With r2SCAN, we obtain for Al substituting for Co at the coincidence interface of Si-terminated CoSi2(111) with N-terminated wurtzite AlN(000-1) (most stable site, one solute atom per 1.10 nm², matched at 9:13 surface cells, rotated by 13.9°, AlN strained by 0.7% and 0.7%) (remark: an idealized interface, with no sites tried inside the AlN) a distance from the Al solute to the nearest N atom of 1.93 angstrom, a distance from the Al solute to the nearest Si atom of 2.51 angstrom, a Bader charge of the aluminum solute of 2.08 e and an Al solute Voronoi volume of 14.4 Å3.